compound, system, functional, remark, result
amorphous Si–N (42.9 at.% Si and 57.1 at.% N), "point defect Bi(Si), site average", HSE06, this method failed its lab check in oxides; a learned potential made the glass, effective electron–electron correlation energy U (charge state 0) 0.51 eV
amorphous Ta2O5, "Pt on Ta's site, mean over sites", HSE06, this method failed its lab check; a learned potential made the glass, effective electron–electron correlation energy U (charge state -1) 1.73 eV; effective electron–electron correlation energy U (charge state -2) -0.24 eV; effective electron–electron correlation energy U (charge state -3) 1.55 eV